Simulation summary

| Crystal | Space group | Method | Result |
|---|---|---|---|
| triclinic Cl$_4$Cu$_7$Na$_2$O$_{14}$Se$_4$ | P-1 | DFT-HSE06 | sizes of the largest moments within atomic spheres (Cu) 0.74 μB; sizes of the largest moments within atomic spheres (O) 0.14 μB |
| monoclinic Cl$_8$Na$_2$PbV | P2/m | DFT-HSE06 | sizes of the largest moments within atomic spheres (V) 1.62 μB; sizes of the largest moments within atomic spheres (Pb) 0.14 μB; sizes of the largest moments within atomic spheres (Cl) 0.12 μB |
| Cu5Cr2O10 | P-1 | DFT-HSE06 | sizes of the largest moments within atomic spheres (Cu) 0.74 μB; sizes of the largest moments within atomic spheres (Cr) 0.71 μB; sizes of the largest moments within atomic spheres (O) 0.27 μB |
| monoclinic CuF$_7$FeRa | C2 | DFT-HSE06 | sizes of the largest moments within atomic spheres (Fe) 4.06 μB; sizes of the largest moments within atomic spheres (Cu) 0.81 μB; sizes of the largest moments within atomic spheres (F) 0.12 μB |
| triclinic Co$_3$I$_7$Te | P1 | DFT-HSE06 | sizes of the largest moments within atomic spheres (Co) 2.60 μB; sizes of the largest moments within atomic spheres (Te) 0.14 μB |
| hexagonal InSe$_2$Ti | P-6m2 | DFT-HSE06 | sizes of the largest moments within atomic spheres (Ti) 0.44 μB |
| monoclinic O$_9$Sr$_2$V$_3$ | Cc | DFT-HSE06 | sizes of the largest moments within atomic spheres (V) 0.72 μB |
| Fe4OF7 | Cmc21 | DFT-HSE06 | sizes of the largest moments within atomic spheres (Fe) 3.90 μB; sizes of the largest moments within atomic spheres (O) 0.12 μB |
| monoclinic CaNbO$_8$P$_2$ | C2/m | DFT-HSE06 | sizes of the largest moments within atomic spheres (Nb) 0.47 μB |
| orthorhombic Cl$_5$Li$_2$Ni | Cmcm | DFT-HSE06 | sizes of the largest moments within atomic spheres (Ni) 1.08 μB |
| orthorhombic Am$_2$MnO$_7$Sb | Imma | DFT-HSE06 | sizes of the largest moments within atomic spheres (Am) 5.37 μB; sizes of the largest moments within atomic spheres (Mn) 3.51 μB; sizes of the largest moments within atomic spheres (O) 0.11 μB |
| rhombohedral Br$_8$CrCsZn$_2$ | R-3 | DFT-HSE06 | sizes of the largest moments within atomic spheres (Cr) 2.93 μB |
| monoclinic Rb$_3$Sc$_2$Se$_6$Ti | C2/m | DFT-HSE06 | sizes of the largest moments within atomic spheres (Ti) 0.87 μB |
| tetragonal CrO$_4$Ta | I4$_1$md | DFT-HSE06 | sizes of the largest moments within atomic spheres (Cr) 2.46 μB |
| Ba2MnO4 | I4/mmm | DFT-HSE06 | sizes of the largest moments within atomic spheres (Mn) 2.64 μB |
| monoclinic Ni(H$_2$PO$_4$)$_2$·2H$_2$O | P2$_1$/c | DFT-HSE06 | sizes of the largest moments within atomic spheres (Ni) 1.76 μB |
| TlZnF6 | R-3 | DFT-HSE06 | sizes of the largest moments within atomic spheres (Zn) 0.22 μB; sizes of the largest moments within atomic spheres (F) 0.13 μB |
| monoclinic Ca$_3$CeO$_{12}$Ti$_4$ | Pm | DFT-HSE06 | sizes of the largest moments within atomic spheres (Ce) 0.92 μB; sizes of the largest moments within atomic spheres (Ti) 0.18 μB |
| cubic ordered Zr$_{0.75}$Ti$_{0.25}$N | Pm-3m | DFT-HSE06 | sizes of the largest moments within atomic spheres (Ti) 0.67 μB |
| CeMgInBr6 | P-31c | DFT-HSE06 | sizes of the largest moments within atomic spheres (Ce) 0.99 μB |
| KLi2CeCl6 | R3 | DFT-HSE06 | sizes of the largest moments within atomic spheres (Ce) 0.98 μB |
| In2UCl6 | P21/c | DFT-HSE06 | sizes of the largest moments within atomic spheres (U) 1.87 μB |
| tetragonal CCl$_{15}$Pa$_6$ | I4mm | DFT-HSE06 | sizes of the largest moments within atomic spheres (Pa) 0.87 μB |
| hexagonal Br$_9$Cs$_3$Fe$_2$ | P6$_3$/mmc | DFT-HSE06 | sizes of the largest moments within atomic spheres (Fe) 4.03 μB; sizes of the largest moments within atomic spheres (Br) 0.14 μB |